Simulation summary

According to r2SCAN+rVV10, Co2 Fe1 Ru1 S5 (space group R3m, #160) (spin-restricted) has a ρ of 5.48 g/cm^3, a cohesive energy per atom of 4.52 eV atom⁻¹ and a D(EF) of 0.752 per eV per atom.